Calculated properties

[r²SCAN+rVV10] BaPt in P63/mmc: net magnetic moment μ = 0.0 Bohr magnetons per atom